First-principles data

| Formula | Space group | Method | Maximum atomic magnetic moment μ_max [μB] | Saturation magnetic polarisation J_s [T] | Modulus of the electron spin polarization P(E_F) [%] | Energy advantage of parallel spin alignment over the best alternative arrangement [meV per magnetic atom] |
|---|---|---|---|---|---|---|
| Mn5Co6Ga | Cmmm | DFT (r2SCAN) | 3.02 | 1.704 | 84 | 32 |